Simulation summary

Calculations on Dy2RhSi3 (No. 194) with DFT-r2SCAN yield a real relative permittivity (n² − k²) at 633 nm of 2.7 and an imaginary part of the dielectric constant at a wavelength of 633 nm of 23.

With r2SCAN+rVV10, we obtain for Y4Se2S (R-3m) a real relative permittivity (n² − k²) at 633 nm of -3.2 and an imaginary part of the dielectric constant at a wavelength of 633 nm of 7.4.